Calculated properties

compound & space group & case & theory & result \\
\hline
Mn3Pt & P-4m2 & - & PBEsol+DMFT & long-time d-shell moment in the paramagnet (maximum over sites) 2.931 μ_B; largest equal-time local magnetic moment of any d shell 3.274 μ_B \\
orthorhombic Mg₂Ni₃Pt₃ & Pmmm & - & PBEsol+DMFT & long-time d-shell moment in the paramagnet (maximum over sites) 0.380 μ_B; largest equal-time local magnetic moment of any d shell 1.021 μ_B; quasiparticle mass enhancement 2.057 \\
tetragonal Ga₂Ir₂Fe₂VZr & P-4m2 & - & PBEsol+DMFT & long-time d-shell moment in the paramagnet (maximum over sites) 0.685 μ_B; largest equal-time local magnetic moment of any d shell 1.828 μ_B; quasiparticle mass enhancement 1.926 \\
HfV6P4 & P-6m2 & - & PBEsol+DMFT & long-time d-shell moment in the paramagnet (maximum over sites) 0.333 μ_B; largest equal-time local magnetic moment of any d shell 1.859 μ_B; quasiparticle mass enhancement 1.293 \\
trigonal VTaSSe₃ & P3m1 & - & PBEsol+DMFT & long-time d-shell moment in the paramagnet (maximum over sites) 0.658 μ_B; largest equal-time local magnetic moment of any d shell 1.968 μ_B; quasiparticle mass enhancement 1.473 \\
Zr4MnPdP2 & Pm & - & PBEsol+DMFT & long-time d-shell moment in the paramagnet (maximum over sites) 1.934 μ_B; largest equal-time local magnetic moment of any d shell 2.673 μ_B; quasiparticle mass enhancement 2.263 \\
hexagonal PbNiLu & P6₃mc & - & PBEsol+DMFT & long-time d-shell moment in the paramagnet (maximum over sites) 0.135 μ_B; largest equal-time local magnetic moment of any d shell 0.997 μ_B; quasiparticle mass enhancement 1.293 \\
orthorhombic CrFCl₂ & Immm & +2% (001) biaxial strain & PBEsol+DMFT & long-time d-shell moment in the paramagnet (maximum over sites) 3.017 μ_B; largest equal-time local magnetic moment of any d shell 3.150 μ_B \\
Ni9ZnIn2 & P4/mmm & - & PBEsol+DMFT & long-time d-shell moment in the paramagnet (maximum over sites) 0.297 μ_B; largest equal-time local magnetic moment of any d shell 1.012 μ_B; quasiparticle mass enhancement 1.930 \\
tetragonal Ni₄Pt₄RuFe & P4mm & - & PBEsol+DMFT & long-time d-shell moment in the paramagnet (maximum over sites) 2.533 μ_B; largest equal-time local magnetic moment of any d shell 2.756 μ_B \\
monoclinic PdTeI₂ & P2₁/m & sheared by +0.75% between the [100] and [010] axes & PBEsol+DMFT & long-time d-shell moment in the paramagnet (maximum over sites) 0.000 μ_B; largest equal-time local magnetic moment of any d shell 0.713 μ_B; quasiparticle mass enhancement 1.012 \\
tetragonal NiPd₂RhFe₄ & P4/mmm & - & PBEsol+DMFT & long-time d-shell moment in the paramagnet (maximum over sites) 2.468 μ_B; largest equal-time local magnetic moment of any d shell 2.734 μ_B \\
tetragonal CuCoTi₄ & P4/mmm & - & PBEsol+DMFT & long-time d-shell moment in the paramagnet (maximum over sites) 0.301 μ_B; largest equal-time local magnetic moment of any d shell 1.675 μ_B; quasiparticle mass enhancement 1.322 \\
MnCoZn2 & I4/mmm & at 6 GPa & PBEsol+DMFT & long-time d-shell moment in the paramagnet (maximum over sites) 3.069 μ_B; largest equal-time local magnetic moment of any d shell 3.282 μ_B \\
tetragonal Fe₅Ta₄Sc & P4/mmm & - & PBEsol+DMFT & long-time d-shell moment in the paramagnet (maximum over sites) 0.882 μ_B; largest equal-time local magnetic moment of any d shell 1.849 μ_B; quasiparticle mass enhancement 1.910 \\
VFeCoAg & Pmmm & - & PBEsol+DMFT & long-time d-shell moment in the paramagnet (maximum over sites) 0.977 μ_B; largest equal-time local magnetic moment of any d shell 2.040 μ_B; quasiparticle mass enhancement 2.133 \\
orthorhombic Ni₅Fe₂Co & Cmmm & - & PBEsol+DMFT & long-time d-shell moment in the paramagnet (maximum over sites) 2.351 μ_B; largest equal-time local magnetic moment of any d shell 2.643 μ_B \\
orthorhombic CrRuP₂ & Pmc2₁ & - & PBEsol+DMFT & long-time d-shell moment in the paramagnet (maximum over sites) 0.638 μ_B; largest equal-time local magnetic moment of any d shell 1.995 μ_B; quasiparticle mass enhancement 1.581 \\
HfZrTi2Fe2Ru2 & P-4m2 & - & PBEsol+DMFT & long-time d-shell moment in the paramagnet (maximum over sites) 0.182 μ_B; largest equal-time local magnetic moment of any d shell 1.697 μ_B; quasiparticle mass enhancement 1.277 \\
D022 Al₃Nb & I4/mmm & - & PBEsol+DMFT & long-time d-shell moment in the paramagnet (maximum over sites) 0.054 μ_B; largest equal-time local magnetic moment of any d shell 1.700 μ_B; quasiparticle mass enhancement 1.087 \\
rhombohedral Pb₂Ir₃Co₃Ca₄ & R-3m & +2% (0001) biaxial strain & PBEsol+DMFT & long-time d-shell moment in the paramagnet (maximum over sites) 1.202 μ_B; largest equal-time local magnetic moment of any d shell 1.688 μ_B; quasiparticle mass enhancement 3.801 \\
RuCuZn2 & P4/mmm & - & PBEsol+DMFT & long-time d-shell moment in the paramagnet (maximum over sites) 0.210 μ_B; largest equal-time local magnetic moment of any d shell 1.391 μ_B; quasiparticle mass enhancement 1.260 \\
tetragonal V₂ZrN & P4/nmm & - & PBEsol+DMFT & long-time d-shell moment in the paramagnet (maximum over sites) 0.392 μ_B; largest equal-time local magnetic moment of any d shell 1.916 μ_B; quasiparticle mass enhancement 1.327 \\
B19 AuTi & Pmma & - & PBEsol+DMFT & long-time d-shell moment in the paramagnet (maximum over sites) 0.503 μ_B; largest equal-time local magnetic moment of any d shell 1.726 μ_B; quasiparticle mass enhancement 1.532 \\